First-principles data

Calculations on the reaction O-H* + Ru(chd)(CO)3 → O-Ru(CO)3(chd·H)* (Ru(chd)(CO)3 = tricarbonyl(1,3-cyclohexadiene)ruthenium) on methylated a-SiO2 (SiOCH model) with 2.8 Si-CH3 and 1.4 OH per nm² (1.45 nm² supercell, gas pressure 10 Pa) with transition-state theory on r2SCAN+rVV10 (remark: this method missed its lab check on sticking probabilities; one patch of a glass that a learned potential made; the slab may have a lower form) yield an Arrhenius activation energy for reaction from the adsorbed state (250 °C) of 1.25 eV, a log10 of the frequency factor for reaction of the adsorbed molecule in s⁻¹ at 250 °C of 11.8, a log10(k/s⁻¹) from the adsorbed state at 250 °C of -0.3, a decadic logarithm of the reverse reaction rate constant, k in s⁻¹, at 250 °C of 3.3 and a base-10 logarithm of the per-site forward rate in s⁻¹ at 250 °C, assuming no reverse reaction of -8.9.
Calculations on the reaction [C11H19O2]* + HfCl4 → Cl* + [C11H19O2]HfCl3* at a full inhibitor layer of 2,2,6,6-tetramethyl-3,5-heptanedione (enol) (bound by Hthd + OH* → C11H19O2* + H2O; 1.7 per nm²) on amorphous HfO2 with 6.7 OH per nm² (1.19 nm² cell, gas at 10 Pa) with transition-state theory on HSE06-D3(BJ)//r2SCAN+rVV10 (remark: not checked against measurements; an unconfirmed saddle; one patch of a glass that a learned potential made; with estimated vibrations) yield an Arrhenius activation energy for reaction from the adsorbed state (250 °C) of 0.16 eV, a log10(k/s⁻¹) from the adsorbed state at 250 °C of 9.9 and a base-10 logarithm of the per-site forward rate in s⁻¹ at 250 °C, assuming no reverse reaction of 2.1.
Calculations on the reaction O-H* + Mo(NtBu)2(NMe2)2 → O-Mo(NtBu)2(NMe2)* + HNMe2 (Mo(NtBu)2(NMe2)2 = bis(tert-butylimido)bis(dimethylamido)molybdenum) at a full inhibitor layer of bis(dimethylamino)dimethylsilane (bound by SiMe2(NMe2)2 + H* → SiC4H12N* + C2H7N; 1.8 per nm²) on amorphous Al2O3 with 7.2 OH per nm² (1.11 nm² cell, gas at 10 Pa) with transition-state theory on HSE06-D3(BJ)//r2SCAN+rVV10 (remark: not checked against measurements; an unconfirmed saddle; crowded by its periodic images; one patch of a glass that a learned potential made; the slab has a lower form; with estimated vibrations) yield an Arrhenius activation energy for reaction from the adsorbed state (250 °C) of 1.22 eV and a log10(k/s⁻¹) from the adsorbed state at 250 °C of -2.2.
With transition-state theory on rev-vdW-DF2//r2SCAN+rVV10, we obtain for the reaction [C2H3O2]* + HfCp2Cl2 → Cl* + [C2H3O2]Hf(C5H5)2Cl (HfCp2Cl2 = dichlorobis(cyclopentadienyl)hafnium) at a full inhibitor layer of acetic acid (bound by AcOH + NH2* → C2H3O2* + NH3; 4.3 per nm²), less one molecule per cell, on amorphous Si3N4 surface with 4.3 NH2 nm⁻² and 4.3 NH nm⁻² (1.16 nm² supercell, gas pressure 10 Pa) (remark: not checked against measurements; its edge-sharing tetrahedra may be unusually reactive; one patch of a glass that a learned potential made; the slab has a lower form; with estimated vibrations) an Arrhenius activation energy for reaction from the adsorbed state (250 °C) of 2.46 eV, a log10(k/s⁻¹) from the adsorbed state at 250 °C of -12.3, a decadic logarithm of the reverse reaction rate constant, k in s⁻¹, at 250 °C of -6.9 and a log10 of the reaction probability at 250 °C of -22.1.
Calculations on the reaction [C2H3O2]* + Ru(tmm)(CO)3 → [C2H3O2]Ru(tmm)(CO)2* + CO (Ru(tmm)(CO)3 = tricarbonyl(trimethylenemethane)ruthenium) at a full inhibitor layer of acetic acid (bound by AcOH + OH* → C2H3O2* + H2O; 4.5 per nm²) on hydroxylated m-ZrO2(-111) with 4.5 bridging OH/nm² (1.33 nm² supercell, gas pressure 10 Pa) with transition-state theory on ωB97M-V//r2SCAN+rVV10 (remark: not checked against measurements; with estimated vibrations) yield an Arrhenius activation energy for reaction from the adsorbed state (250 °C) of 1.93 eV, a log10(k/s⁻¹) from the adsorbed state at 250 °C of -5.5, a decadic logarithm of the reverse reaction rate constant, k in s⁻¹, at 250 °C of 7.7, an Arrhenius activation energy for desorption of the gaseous product at 250 °C of 0.41 eV, a decadic logarithm of the rate constant for release of the gaseous product from the surface in s⁻¹ at 250 °C of 10.2 and a log10 of the reaction probability at 250 °C of -15.8.
Calculations on the reaction O-H* + MoF6 → O-MoF5* + HF on amorphous MoO3 with 4.1 × 10¹⁴ OH/cm² (model of Mo native oxide) (1.46 nm² supercell, gas pressure 10 Pa) with transition-state theory on rev-vdW-DF2//r2SCAN+rVV10 (remark: this method missed its lab check on sticking probabilities; a higher saddle may lie on the way; an unconfirmed saddle; an upper limit; from a constrained structure, not a true saddle; one patch of a glass that a learned potential made) yield an Arrhenius activation energy for reaction from the adsorbed state (250 °C) of 0.97 eV, a log10(k/s⁻¹) from the adsorbed state at 250 °C of 4.0 and a log10 of the reaction probability at 250 °C of -12.8.
With transition-state theory on HSE06-D3(BJ)//r2SCAN+rVV10, we obtain for the reaction Ru(chd)(CO)3 → Ru(chd)(CO)2* + CO (Ru(chd)(CO)3 = tricarbonyl(1,3-cyclohexadiene)ruthenium) on dimerized Si(100)-(2×1) surface saturated with one H atom per dimer atom (1.18 nm² supercell, gas pressure 10 Pa) (remark: r2SCAN+rVV10 missed its lab check on sticking probabilities) an Arrhenius activation energy for reaction from the adsorbed state (250 °C) of 1.50 eV, a log10(k/s⁻¹) from the adsorbed state at 250 °C of -0.8, a decadic logarithm of the reverse reaction rate constant, k in s⁻¹, at 250 °C of 3.2 and a log10 of the reaction probability at 250 °C of -13.8.
Calculations on the reaction RuO4 → RuO3* + O* at a full inhibitor layer of 2,2,6,6-tetramethyl-3,5-heptanedione (enol) (bound by Hthd → C11H19O2* + ½ H2; 1.3 per nm²), less one molecule per cell, on pristine Cu(111) (1.48 nm² supercell, gas pressure 10 Pa) with transition-state theory on optB88-vdW//r2SCAN+rVV10 (remark: not checked against measurements; the inhibitors move aside, over an unknown barrier; with estimated vibrations) yield an Arrhenius activation energy for reaction from the adsorbed state (250 °C) of 0.94 eV, a log10(k/s⁻¹) from the adsorbed state at 250 °C of 4.1, a decadic logarithm of the reverse reaction rate constant, k in s⁻¹, at 250 °C of 9.9 and a base-10 logarithm of the per-site forward rate in s⁻¹ at 250 °C, assuming no reverse reaction of 3.9.
With transition-state theory on r2SCAN+rVV10, we obtain for the reaction PhCOOH → C7H5O2* + H* (by O-H scission, with the H going to the surface's N; PhCOOH = benzoic acid) on clean (100)-oriented TiN surface (1.16 nm² supercell, gas pressure 10 Pa) (remark: this method missed its lab check on sticking probabilities; a structure isn't fully relaxed; the path was followed in a higher electronic state) an Arrhenius activation energy for reaction from the adsorbed state (250 °C) of 0.20 eV, a log10 of the frequency factor for reaction of the adsorbed molecule in s⁻¹ at 250 °C of 12.9, a log10(k/s⁻¹) from the adsorbed state at 250 °C of 11.0, a decadic logarithm of the reverse reaction rate constant, k in s⁻¹, at 250 °C of 7.6 and a base-10 logarithm of the per-site forward rate in s⁻¹ at 250 °C, assuming no reverse reaction of 4.3.
Calculations on the reaction imidazole → N2C3H3* + H* (by N-H scission) on bare W(110) (1.13 nm² cell, gas at 10 Pa) with transition-state theory on rev-vdW-DF2//r2SCAN+rVV10 (remark: this method missed its lab check on sticking probabilities; with estimated vibrations) yield an Arrhenius activation energy for reaction from the adsorbed state (250 °C) of 0.95 eV, a log10(k/s⁻¹) from the adsorbed state at 250 °C of 4.6, a decadic logarithm of the reverse reaction rate constant, k in s⁻¹, at 250 °C of 1.2 and a log10 of the reaction probability at 250 °C of 0.0.
Calculations on the reaction HfCl4 → HfCl3* + Cl* at a full inhibitor layer of bis(dimethylamino)dimethylsilane (bound by SiMe2(NMe2)2 → SiC6H17N2* + ½ H2; 1.9 per nm²), less one molecule per cell, on pristine Ru(0001) (1.57 nm² supercell, gas pressure 10 Pa) with transition-state theory on r2SCAN+rVV10 (remark: not checked against measurements; with estimated vibrations) yield an Arrhenius activation energy for reaction from the adsorbed state (250 °C) of 0.28 eV, a log10 of the frequency factor for reaction of the adsorbed molecule in s⁻¹ at 250 °C of 13.1, a log10(k/s⁻¹) from the adsorbed state at 250 °C of 10.4, a decadic logarithm of the reverse reaction rate constant, k in s⁻¹, at 250 °C of 12.6 and a base-10 logarithm of the per-site forward rate in s⁻¹ at 250 °C, assuming no reverse reaction of 4.1.
With transition-state theory on optB88-vdW//r2SCAN+rVV10, we obtain for the reaction C5H7N2* + H2 → IMe + H* at a full inhibitor layer of 1,3-dimethylimidazol-2-ylidene (bound by IMe → C5H7N2* + ½ H2; 2.6 per nm²) on bare Mo(110) (1.54 nm² cell, gas at 10 Pa) (remark: r2SCAN+rVV10 missed its lab check on layers' densities and losses; a lower path may exist; the saddle may be that of another motion) an Arrhenius activation energy for reaction from the adsorbed state (250 °C) of 0.79 eV, a log10(k/s⁻¹) from the adsorbed state at 250 °C of 3.1, a decadic logarithm of the reverse reaction rate constant, k in s⁻¹, at 250 °C of -0.4 and a log10 of the reaction probability at 250 °C of -14.7.